First-principles data

An O atom (bonded to 2 Ga and 1 Zn; 3.90 Å from the defect) at an O vacancy (charge +2; the missing O was bonded to 3 Ga; nearest metals Ga at 2.0 Å, Ga at 2.5 Å, Ga at 3.1 Å, Ga at 3.5 Å and Ga at 3.5 Å) in amorphous Ga-Zn-O with Ga:Zn = 2:1 was studied in r2SCAN (remark: such values missed their lab check; a learned potential made the glass), where its ¹⁷O quadrupole coupling C_Q (eQV_zz/h) equals 5.25 MHz and its electric-field-gradient (EFG) asymmetry η equals 0.38.